First-principles data

Within r2SCAN+rVV10//rev-vdW-DF2, breakdown of CHC(CH)OH already adsorbed on nickel (111) into CHCOH* and CH* (remark: the same calculation in rev-vdW-DF2 missed its lab check; the barrier may be too low, as DFT didn't follow the whole path) is found to have an activation barrier from the adsorbed reactant of 0.80 eV.

Within r2SCAN meta-GGA, the bcc tungsten (110) junction containing 3.5 hydrogen atoms per square nanometre at the interface (from bottom to top, no twist between close-packed directions) (remark: an idealized interface) is found to have a mean Bader charge of the interlayer's H atoms of -0.59 e and a shortest H-W distance of 1.84 Å.

The V(Si)-H(i) complex in α-quartz silica (space group P3221) (charge -1, atom: O with 1 H at 1.07 Å and 1 Si at 1.58 Å, 1.1 Å from the defect) was studied in r2SCAN ΔSCF (remark: such values missed their lab check), where its core-level O 1s binding-energy shift (relative to the perfect crystal) equals -2.44 eV, its initial-state part of the O 1s shift (relative to the perfect crystal) equals -2.25 eV and its final-state (screening) part of the O 1s shift (relative to the perfect crystal) equals -0.19 eV.

An Y(Al) center in sapphire (alumina) was studied in r2SCAN meta-GGA, where its distance from the Y atom to its nearest neighbour, O (charge +1) equals 2.06 Å, its displacement of the Y atom from the lattice site (charge +1) equals 0.36 Å, its distance from the Y atom to its nearest neighbour, O (charge 0) equals 2.06 Å and its displacement of the Y atom from the lattice site (charge 0) equals 0.32 Å.